DFT results

A recoiling Si atom in Si₃N₄ (silicon nitride) (β-Si3N4 structure, bonded to 4 N, 182-atom cell at 0 K, kicked along [0.18 -0.36 0.18 -1], 49° from pointing at a bonded neighbour, on a line that passes 0.8 Å from the Si atom 4.1 Å ahead, one trajectory after a recoil of 67.5 eV) was studied in r2SCAN molecular dynamics, where its kinetic energy of the primary knock-on atom at 3.67 fs equals 59.40 eV, its kinetic energy of the primary knock-on atom at 5.3 fs equals 55.56 eV, its kinetic energy of the primary knock-on atom at 7.56 fs equals 52.85 eV, its kinetic energy of the primary knock-on atom at 11.1 fs equals 47.16 eV, its kinetic energy of the primary knock-on atom at 16.17 fs equals 26.20 eV and its kinetic energy of the primary knock-on atom at 24.57 fs equals 3.43 eV. Within r2SCAN molecular dynamics, a recoiling Ge atom in ordered Si₀.₅Ge₀.₅ [F4̄3m] (bonded to 4 Si, 144-atom cell at 0 K, kicked along [0.32 -0.48 1], 26° from pointing at a bonded neighbour, on a line that passes 1.1 Å from the Si atom 2.2 Å ahead, one trajectory after a recoil of 17.2 eV) is found to have a kinetic energy of the primary knock-on atom at 6.35 fs of 15.78 eV, a kinetic energy of the primary knock-on atom at 8.08 fs of 14.83 eV, a kinetic energy of the primary knock-on atom at 11.75 fs of 12.17 eV, a kinetic energy of the primary knock-on atom at 18.13 fs of 7.88 eV, a kinetic energy of the primary knock-on atom at 27.59 fs of 5.49 eV and a kinetic energy of the primary knock-on atom at 40.4 fs of 4.22 eV. Within r2SCAN molecular dynamics, a recoiling As atom in GaAs (gallium arsenide) [F4̄3m] (bonded to 4 Ga, 144-atom cell at 0 K, kicked about 3° off [111], 68° from pointing at a bonded neighbour, on a line that passes 2.1 Å from the Ga atom 4.2 Å ahead, one trajectory after a recoil of 11.9 eV) is found to have a kinetic energy of the primary knock-on atom at 680.11 fs of 0.00 eV. Within r2SCAN molecular dynamics, a recoiling C atom in SiC [P63mc] (4H polytype, on one of the polytype's inequivalent sites, bonded to 4 Si, 192-atom cell at 0 K, kicked about 3° off [11-20], 36° from pointing at a bonded neighbour, on a line that passes 0.2 Å from the C atom 3.1 Å ahead, one trajectory after a recoil of 20.6 eV) is found to have a kinetic energy of the primary knock-on atom at 271.43 fs of 0.12 eV. Within r2SCAN molecular dynamics, a recoiling Al atom in AlN (aluminum nitride) [P6₃mc] (wurtzite structure, bonded to 4 N, 192-atom cell at 0 K, kicked about 3° off the line of one of its bonds, towards that neighbour, 3° from pointing at a bonded neighbour, 108° from the c axis, on a line that passes 0.1 Å from the N atom 1.9 Å ahead, one trajectory after a recoil of 20.6 eV) is found to have a kinetic energy of the primary knock-on atom at 3.78 fs of 16.66 eV, a kinetic energy of the primary knock-on atom at 4.81 fs of 13.63 eV, a kinetic energy of the primary knock-on atom at 7.3 fs of 5.29 eV, a kinetic energy of the primary knock-on atom at 11.38 fs of 0.59 eV, a kinetic energy of the primary knock-on atom at 15.92 fs of 0.06 eV and a kinetic energy of the primary knock-on atom at 23.72 fs of 0.41 eV.